Computed values

When holes in ZnIn2Se4 (I-4) is calculated with HSE06+SOC, the thermopower at 900 K for a doping level of 1e+18 cm⁻³ is 685 μV/K, the thermopower at 900 K for a doping level of 1e+19 cm⁻³ is 488 μV/K, the thermopower at 900 K for a doping level of 1e+20 cm⁻³ is 296 μV/K and the thermopower at 900 K for a doping level of 1e+21 cm⁻³ is 134 μV/K.

When orthorhombic Rb₂CoSe₂ (Ibam, No. 72) (300 K) is calculated with r2SCAN+rVV10, the median group velocity of heat-carrying phonons along the direction of highest thermal conductivity is 1.3 km s⁻¹ and the median heat-carrier lifetime in the most thermally conductive direction is 5.9 ps.

When orthorhombic RuTa₂O₇F (Cmmm, No. 65) is calculated with r2SCAN, the single-axis rms displacement u_rms (Ru, 0 K) is 0.030 Å, the single-axis rms displacement u_rms (Ta, 0 K) is 0.026 Å, the single-axis rms displacement u_rms (O, 0 K) is 0.056 Å and the single-axis rms displacement u_rms (F, 0 K) is 0.059 Å.

We ran r2SCAN+rVV10 on rhombohedral RbHoSe₂ (R3̄m, No. 166) and found that its frequency of the highest phonon mode is 204 cm⁻¹, its highest Γ-point LO phonon wavenumber is 204 cm⁻¹, its average phonon frequency is 114 cm⁻¹, its Debye temperature from the mean phonon frequency is 218 K, its width of the widest forbidden frequency range between phonon bands is 0 cm⁻¹ and its zero-point energy (ZPE) is 21.2 meV/atom.

We ran r2SCAN+rVV10 and r2SCAN on trigonal calcium bismuthide (Ca₃Bi₂) (P3̄m1, No. 164) and found that its electron–LO-phonon coupling constant αe is 0.907, its e⁻ polaron binding energy is 19 meV, its polaron-renormalized electron effective mass is 0.69 m₀, its hole polaron coupling constant (Froehlich alpha) is 0.760, its polaron binding energy Ep (holes) is 16 meV and its polaron-renormalised hole mass is 0.33 m₀.

When monoclinic PbCuP₂O₇ (P2₁/c, No. 14) is calculated with r2SCAN, the vib. free energy (50 K) is 85 meV/atom, the vib. free energy (100 K) is 83 meV/atom, the vib. free energy (200 K) is 73 meV/atom, the vib. free energy (298 K) is 56 meV/atom, the vib. free energy (600 K) is -28 meV/atom and the vib. free energy (1000 K) is -191 meV/atom.

When K3GdV2O8 (P21/m) is calculated with r2SCAN, the K-projected ⟨ωph⟩ is 125 cm⁻¹, the Gd-projected ⟨ωph⟩ is 123 cm⁻¹, the V-projected ⟨ωph⟩ is 429 cm⁻¹ and the O-projected ⟨ωph⟩ is 402 cm⁻¹.

We ran r2SCAN+SOC on positive charge carriers (holes) in tetragonal Cu₂MgGeSe₄ (I4̄2m, No. 121) (remark: The undoped crystal's own electrons and holes change the coefficient by 10 μV/K or more up to 10¹⁸ per cm³ at 600 K and up to 10¹⁹ at 900 K, and the second set's often at heavier doping and lower temperature too. Those values, of which some even have their sign reversed, hang on the gap, and on giving electrons and holes the same relaxation time. r2SCAN usually makes a gap too narrow. HSE06 gives these bands a gap of 1.15 eV) and found that its largest ratio of power factor to scattering time at 300 K with a thermopower of at least 100 μV/K in magnitude is 13 ×10¹⁰ W/(m K² s).